First-principles data

crystal & symmetry & system & method & result \\
\hline
InGa3N2Sb2 & C2 & substitutional tin on the antimony site, 12.5% Sn & DFT (PBEsol) & density of states within about 0.4 eV of the Fermi energy 0.193 states/eV per atom \\
CaAu2 & Imma & neutral calcium vacancy, 24-atom cell, Ca-rich & DFT (r2SCAN) & formation energy E_f 3.24 eV \\
ZrNb2MoN4 & P3m1 & - & optPBE-vdW & density of states within about 0.2 eV of the Fermi energy 0.416 states/eV per atom \\
RuRhTe4 & P2_1/c & neutral tellurium vacancy (next to 2 Rh, 1 Ru and 1 Te), 24-atom cell, from the pure elements & DFT (PBEsol) & formation energy E_f 2.33 eV \\